First-principles data

Within r²SCAN, Ti₂Zn₂GaAl₃ [Cmmm, orthorhombic] is found to have a bulk resistivity at room temperature of 7.6 μΩ·cm. Within r²SCAN, Li₂LaSn [Fm3̄m, cubic] is found to have a volume of 21.7 Å³ per atom. Within HSE06+D3, CuTe₂I [P2₁/c, monoclinic] is found to have a magnetic moment per atom of 0.00 μB/atom. RhF3 [R-3c] (temperature: 300) was studied in Boltzmann equation in PET-OMAD (on a structure that the potential relaxed and DFT didn't), where its average κL at 300 K (MLIP, BTE) equals 20.70 W/m-K, its largest eigenvalue of the κl tensor at 300 K (MLIP + BTE) equals 27.30 W/m-K, its κL along the lowest-κ direction at 300 K (MLIP, BTE) equals 17.3 W/m-K, its MLIP-based Boltzmann-transport lattice thermal conductivity anisotropy (highest/lowest direction) at 300 K equals 1.58, its average isotopically pure lattice thermal conductivity at 300 K (BTE, machine-learning potential) equals 20.70 W/m-K and its average phonon linewidth-to-frequency ratio at 300 K from the Boltzmann transport equation with a machine-learned interatomic potential equals 2.3 %.